Simulation summary

a-(Al2O3)0.271(Na2O)0.233(SiO2)0.256(ZrO2)0.241
functional: r²SCAN+rVV10
remark: a learned potential made the glass; this method failed its lab check; its conductivities tend to be low
Allen-Feldman thermal conductivity (100 K): 0.453 W/(m K)
Allen-Feldman thermal conductivity (150 K): 0.619 W/(m K)
Allen-Feldman thermal conductivity (200 K): 0.730 W/(m K)
Allen-Feldman thermal conductivity (250 K): 0.808 W/(m K)
Allen-Feldman thermal conductivity (400 K): 0.936 W/(m K)
Allen-Feldman thermal conductivity (500 K): 0.979 W/(m K)